Simulation summary

DFT-r2SCAN run on La2O2Te (I4/mmm, #139), +2.25% [110] uniaxial strain, lateral dimensions fixed finished: ⟨dNN⟩ = 2.637 Å, minimum first-shell distance around Te = 3.601 Å, longest Te–neighbour distance in the first coordination sphere = 4.464 Å
DFT-r2SCAN run on Cu2HgZr (Fm-3m, #225), at the lattice parameters of ZrCu2Zn finished: ⟨dNN⟩ = 2.668 Å, mean bond length between the Hg site and its 8 nearest neighbours = 2.668 Å